[HSE06] ScIn3GaN5 (scandium indium gallium nitride) [R3m, #160], biaxial ε∥ = -0.75%, (0001) plane (remark: without LO-TO splitting): highest-frequency Γ mode without LO–TO splitting = 707 cm⁻¹
[r2SCAN] Ca2PdRh intermetallic [Fm-3m, #225]: E_form = -0.5 eV per atom